Calculated properties

Q: What does HSE06 hybrid DFT give for Ba2VInAl2S8 (space group #111)?
A: The formation energy is -1.54 eV/atom.

Q: What does HSE06+D3(BJ) give for La2GeBr2 (space group P-3m1) (remark: doubtful: it includes the strain energy of another functional's geometry)?
A: The formation energy is -1.82 eV/atom.